Simulation summary

adsorbate-free Ge(100) with buckled Ge-Ge dimers in a p(2×2) arrangement, surface Ge atom (bonded to H and 3 Ge; 0.4 Å below the adsorbate-free surface's top heavy atom) beside the adsorbed product of the step N2H4 → NHNH2* + H* (N2H4 dissociates at a bond to H), at a coverage of 0.78/nm²
functional: r2SCAN+rVV10
remark: the product may have lower forms
d_Ge-H: 1.55 Å
minimum bond distance r_min(Ge–Ge): 2.45 Å
longest Ge–Ge bond length: 2.58 Å